Computed values

With r²SCAN, we obtain for ordered Mg0.5Zn0.5Zr3O (Fm-3m) a mass density of 6.259 g/cm3, a nearest-neighbor distance averaged over all atoms of 2.415 Å, a lattice parameter along the a axis of 8.921 Å, a mean separation ⟨d⟩ between magnesium and its 12 closest neighbors of 3.154 Å and a mean separation ⟨d⟩ between zinc and its 12 closest neighbors of 3.154 Å.
With r²SCAN, we obtain for Co2IrAl3 (P4/mmm) a mass density of 8.964 g/cm3, a nearest-neighbor distance averaged over all atoms of 2.484 Å, a lattice parameter along the a axis of 2.905 Å, a cell length c of 8.585 Å and an avg. NN distance at the Ir site (12 neighbors) of 2.684 Å.
With HSE06, we obtain for K3VSe4 (I-43m) a mass density of 3.143 g/cm3, a nearest-neighbor distance averaged over all atoms of 2.648 Å, a lattice parameter along the a axis of 7.998 Å and an avg. NN distance at the K site (4 neighbors) of 3.265 Å.
With HSE06, we obtain for Ti2ZrSiO8 (Cmmm) a mass density of 4.650 g/cm3, a nearest-neighbor distance averaged over all atoms of 1.877 Å, a lattice parameter along the a axis of 6.338 Å, a unit cell dimension b of 6.484 Å, a cell length c of 5.962 Å and an avg. NN distance at the Si site (6 neighbors) of 1.813 Å.
Calculations on strontium gold copper arsenide (Sr2AuCuAs2) (P-6m2) with r²SCAN yield a mass density of 6.840 g/cm3, a nearest-neighbor distance averaged over all atoms of 2.787 Å, a lattice parameter along the a axis of 4.388 Å, a cell length c of 8.527 Å and an avg. NN distance at the Au site (3 neighbors) of 2.533 Å.
Calculations on Pb2SnGeP4 (I-4) with r²SCAN yield a mass density of 5.879 g/cm3, a nearest-neighbor distance averaged over all atoms of 2.504 Å, a lattice parameter along the a axis of 6.859 Å, a cell length c of 8.762 Å and an avg. NN distance at the Pb site (4 neighbors) of 2.940 Å.
With PBEsol, we obtain for Lu4SnC2Bi (P-6m2) a mass density of 10.84 g/cm3, a nearest-neighbor distance averaged over all atoms of 2.593 Å, a lattice parameter along the a axis of 3.504 Å, a cell length c of 15.15 Å and an avg. NN distance at the Bi site (12 neighbors) of 3.377 Å.
Calculations on RbKScF5 (Pmmm) with r²SCAN yield a mass density of 2.825 g/cm3, a nearest-neighbor distance averaged over all atoms of 2.242 Å, a lattice parameter along the a axis of 4.040 Å, a unit cell dimension b of 6.073 Å, a cell length c of 6.339 Å and an avg. NN distance at the Sc site (6 neighbors) of 1.998 Å.
Calculations on TiZn2Se2S2 (Fmm2) with r²SCAN yield a mass density of 4.053 g/cm3, a nearest-neighbor distance averaged over all atoms of 2.330 Å, a lattice parameter along the a axis of 7.729 Å, a unit cell dimension b of 7.935 Å, a cell length c of 10.71 Å and an avg. NN distance at the Zn site (4 neighbors) of 2.401 Å.
With r²SCAN, we obtain for Ti2MoIr (Fm-3m) a mass density of 10.57 g/cm3, a nearest-neighbor distance averaged over all atoms of 2.696 Å, a lattice parameter along the a axis of 6.226 Å and an avg. NN distance at the Ir site (8 neighbors) of 2.696 Å.
Calculations on the Y-Rh-Cu-Zn compound YRhCuZn (F-43m) with r²SCAN yield a mass density of 8.004 g/cm3, a nearest-neighbor distance averaged over all atoms of 2.785 Å, a lattice parameter along the a axis of 6.433 Å and an avg. NN distance at the Cu site (8 neighbors) of 2.785 Å.
With PBEsol, we obtain for As2O2S (C2/c) a mass density of 3.747 g/cm3, a nearest-neighbor distance averaged over all atoms of 1.914 Å, a lattice parameter along the a axis of 8.336 Å, a unit cell dimension b of 8.349 Å, a cell length c of 6.780 Å and a ∠(a, c) of the conventional cell of 126.5 degrees.
Calculations on Ti3VSi2Ge2 (Pmmm) with r²SCAN yield a mass density of 5.552 g/cm3, a nearest-neighbor distance averaged over all atoms of 2.575 Å, a lattice parameter along the a axis of 3.580 Å, a unit cell dimension b of 4.432 Å, a cell length c of 7.465 Å and an avg. NN distance at the V site (12 neighbors) of 2.764 Å.
With r²SCAN, we obtain for PdSn2 (Fm-3m) (-3% uniaxial strain along [001]) a mass density of 8.445 g/cm3, a nearest-neighbor distance averaged over all atoms of 2.801 Å, a minimum first-shell distance around Sn of 2.801 Å, a largest Sn–ligand distance in the first coordination shell of 2.801 Å and an average transverse strain of 1.266 %.
Calculations on scandium rubidium copper oxide (Sc3RbCu2O6) (C2/m) with HSE06 yield a mass density of 4.334 g/cm3, a nearest-neighbor distance averaged over all atoms of 1.977 Å, a lattice parameter along the a axis of 5.709 Å, a unit cell dimension b of 9.633 Å, a cell length c of 6.374 Å and a ∠(a, c) of the conventional cell of 104.2 degrees.
Calculations on the Hf-Hg compound Hf5Hg (P4/mmm) with r²SCAN yield a mass density of 13.79 g/cm3, a nearest-neighbor distance averaged over all atoms of 3.113 Å, a lattice parameter along the a axis of 3.170 Å, a cell length c of 13.10 Å and an avg. NN distance at the Hf site (12 neighbors) of 3.148 Å.
With r²SCAN, we obtain for AgCuGe4P6 (Cm) a mass density of 4.478 g/cm3, a nearest-neighbor distance averaged over all atoms of 2.303 Å, a lattice parameter along the a axis of 6.688 Å, a unit cell dimension b of 11.46 Å, a cell length c of 6.684 Å and a ∠(a, c) of the conventional cell of 110.3 degrees.
With r²SCAN, we obtain for hafnium scandium boride (HfScB4) (P6/mmm) (superlattice with a 1 + 1 repeat) a mass density of 7.407 g/cm3, a nearest-neighbor distance averaged over all atoms of 2.048 Å, a lattice parameter along the a axis of 3.137 Å, a cell length c of 7.016 Å, a mean separation ⟨d⟩ between scandium and its 12 closest neighbors of 2.531 Å and a mean separation ⟨d⟩ between hafnium and its 12 closest neighbors of 2.512 Å.
With r²SCAN, we obtain for Fr2AgBiBr3Cl3 (Fmm2) a mass density of 5.345 g/cm3, a nearest-neighbor distance averaged over all atoms of 2.984 Å, a lattice parameter along the a axis of 10.92 Å, a unit cell dimension b of 11.34 Å, a cell length c of 11.13 Å and a mean separation ⟨d⟩ between chlorine and its 2 closest neighbors of 2.726 Å.
With r²SCAN, we obtain for scandium gallium gold oxide (ScGaAu2O6) (P2/m) a mass density of 8.243 g/cm3, a nearest-neighbor distance averaged over all atoms of 1.985 Å, a lattice parameter along the a axis of 6.307 Å, a unit cell dimension b of 3.067 Å, a cell length c of 6.464 Å and a ∠(a, c) of the conventional cell of 103.1 degrees.
Calculations on SrSiO3 (Pm-3m) (uniaxial strain ∥ [110]: -0.8%) with r²SCAN yield a mass density of 5.560 g/cm3, a nearest-neighbor distance averaged over all atoms of 1.975 Å, a minimum first-shell distance around Sr of 2.569 Å, a largest Sr–ligand distance in the first coordination shell of 2.589 Å and an average transverse strain of 0.162 %. In experiments on unstrained SrSiO3 (monoclinic, C2/c), the density is 3.65 g/cm³.
With PBEsol, we obtain for ScZrMn4 (F-43m) a mass density of 7.248 g/cm3, a nearest-neighbor distance averaged over all atoms of 2.573 Å, a lattice parameter along the a axis of 6.884 Å and an avg. NN distance at the Sc site (16 neighbors) of 2.886 Å.
With r²SCAN, we obtain for barium gallium oxide (BaGa2O4) (I41/a) a mass density of 5.775 g/cm3, a nearest-neighbor distance averaged over all atoms of 1.991 Å, a lattice parameter along the a axis of 6.328 Å, a cell length c of 9.786 Å and an avg. NN distance at the Ga site (4 neighbors) of 1.904 Å.
With PBEsol, we obtain for Ba2Sr4Ni2SO7 (P-1) a mass density of 5.228 g/cm3, a nearest-neighbor distance averaged over all atoms of 2.195 Å, a lattice parameter along the a axis of 6.850 Å, a unit cell dimension b of 6.922 Å, a cell length c of 6.951 Å and a mean nearest-neighbour distance of O of 1.931 Å.